Task: estimate the HSE06 result for B on Si's site next to Y on Hf's site in HfSiO4 (I41/amd) (in its lowest form at each charge) (remark: the supercell may bias an open shell's anisotropy; a charge isn't stable at this strain; not checked against measurements).
Answer: variation in defect formation energy with Fermi level at the top of the valence band, charge state -1, isotropic volume change of +1.5% -66 meV, E_form(ε_biax = +2%) − E_form(ε_biax = 0), (001) plane, q = -1, EF = EV -143 meV and E_form(ε = +1%) − E_form(ε = 0), uniaxial σ ∥ [100], q = -1, EF = EV, lowest-energy orientation -38 meV

Task: estimate the DD-r2SCAN result for a substitutional P impurity at the Si site next to an interstitial O atom in β-trisilicon tetranitride (No. 176) (net spin 0 μB at charge +1 and 1 μB at charge 0, in a metastable form at charge +1) (remark: it has rearranged away from the named sites; the pair isn't bound at some charges).
Answer: donor level (+1/0) above Ev 0.73 eV and donor level (+1/0) below Ec 6.22 eV

Q: What does DD-PBE0 on HSE06 geometries give for a substitutional Mg impurity at the Zr site next to a vacant O site in monoclinic zirconium oxide (charge +1, spin 1/2, on the O site with 3 Zr at a mean 2.09 Å, about C1 symmetry, nucleus: Zr with 7 O at 2.03 to 2.27 Å, 2.21 Å from the atom with the most spin) (remark: this charge is never the stable one; the isotropic part is numerically unsure by about 3 MHz; the isotropic part lacks core polarization)?
A: The isotropic ⁹¹Zr HFCC is 9.21 MHz.

Q: What does ωB97M-V/SMD//B3LYP-D4 give for the second transition state in the aqueous cleavage of the Si-O bond of Si(OH)2F-OH by HF with HCl (3 further explicit waters, etchant at 1 mol/L, its parts already together, associative path; at this point: H transfer)?
A: The WBI(Si–O_leaving) is 0.56, the partial charge on the central Si from IAO population analysis is 1.98 e and the IAO charge on the leaving O is -0.76 e.

Task: estimate the DD-r2SCAN result for a substitutional Ti impurity at the Al site next to a substitutional Zr impurity at the Al site in wurtzite aluminium nitride (No. 186) (in its lowest form at each charge) (remark: the spin is unsure; not checked against measurements).
Answer: relaxation volume in charge state -1 with the Fermi level at the valence band maximum 14.6 Å3, relaxation volume at charge -1, Fermi level at the bottom of the conduction band 7.6 Å3, formation energy shift per percent of tensile biaxial (001) strain, q = -1, at EF = EV -580 meV/%, rate of change of the formation energy with uniaxial-stress tensile strain along [100], q = -1, Fermi energy at the valence band edge, lowest value over orientations -225 meV/% and upper limit over orientations of the formation energy vs. tensile strain slope, uniaxial stress along [100], charge -1, Fermi energy at the valence band edge -197 meV/%

Task: estimate the PBEsol on HSE06 geometries result for Nb on Ga's site in zinc-blende GaP (F-43m) (charge +1, spin 1/2, about D2d symmetry, nucleus: Nb with 4 P at 2.42 Å, part of the defect and with the most spin).
Answer: atomic spin population (Voronoi partitioning) 0.722 electrons

Task: estimate the r2SCAN result for a substitutional S impurity at the O site in beta-gallia (on the O site with 3 Ga neighbours at a mean 1.91 Å, net spin 1 μB at charge +3 and 0 μB at charge +2) (remark: one charge is never the lowest (negative U); one charge would lose its carrier to a band).
Answer: generalized coordinate change ΔQ, charge states +3/+2 2.69 amu^½ Å and maximum atomic displacement between charge states +3 and +2 0.15 Å

Q: What does CCSD(T)//ωB97X-D3(BJ) give for the gas-phase ligand exchange via proton transfer TiBr4 + CH3C(O)OH → Ti(CH3C(O)O)Br3 + HBr (remark: the same calculation in ωB97M-V missed its lab check on transition metals' reaction enthalpies)?
A: The ΔrH(298 K) is 7.0 kJ mol⁻¹.

Q: What does r2SCAN give for an H atom (neighbours Ga at 1.59 Å (which has 3 O); nearest O at 2.50 and 2.60 Å) at an O vacancy with one H 3.5 Å away (charge 0; as H on metal; the missing O was bonded to 1 In, 1 Ga and 2 Zn; the metals nearest to the vacant site are In at 1.7 Å, In at 2.2 Å, In at 2.3 Å, Zn at 2.9 Å and Ga at 3.4 Å) in amorphous InGaZnO_x (In/Ga/Zn molar ratio 4/2/3) (remark: a learned potential made the glass; this form is never the stable one in HSE06)?
A: The atomic s spin population ρs in the PAW sphere is 0.002 electrons.

Task: estimate the binary-encounter-Bethe (BEB) theory on G0W0 levels//ωB97X-D3(BJ) result for gaseous ZrCl2(OH) (name: dichloro(hydroxo)zirconium) (remark: not checked against measurements).
Answer: total ionization cross section at an incident electron energy of 8 eV 0.0498 Å², total ionization cross section at an incident electron energy of 10 eV 0.318 Å², total ionization cross section at an incident electron energy of 12 eV 0.590 Å², total ionization cross section at an incident electron energy of 15 eV 2.61 Å², total ionization cross section at an incident electron energy of 20 eV 5.88 Å² and total ionization cross section at an incident electron energy of 30 eV 9.95 Å²

Q: What does r2SCAN give for a substitutional La impurity at the Hf site next to a substitutional Ta impurity at the Hf site in monoclinic hafnium dioxide (No. 14) (charge 0, atom: Ta with 7 O at 1.93 to 2.24 Å, part of the defect)?
A: The ground-state Bader charge of Ta is 2.92 e.

Q: What does r2SCAN+rVV10 give for the band of the rock of CH3 bonded to N (the 3rd highest in wavenumber of 3 such; 4 modes per cell) at the reacting site after the step O-H* + HfCp(NMe2)3 → O-Hf(C5H5)(NMe2)2* + HNMe2 on α-cristobalite SiO2(101) with 4.9 single silanols per nm² (1.6 nm² cell) (remark: such values missed their lab check in r2SCAN+rVV10; the product may have lower forms)?
A: The harmonic freq. (intensity-weighted avg.) is 1082 1/cm and the harmonic wavenumber after deuteration (H → D) is 828 1/cm.